r²SCAN + T-matrix and Boltzmann transport predicts that P on N's site in β-Si3N4 [P63/m] (6h N site, charge +1, 1 unpaired electron, no free-carrier scattering, 1e20 defects/cm³, averaged over directions) (remark: this method missed its lab check on dopants that give free carriers; the defect's scattering is probably a little low; leaves out scattering by the defect's spin or reorientation; this method makes the pure crystal's conductivity far too high) has an added thermal resistivity at 300 K of 8.0 m K/kW.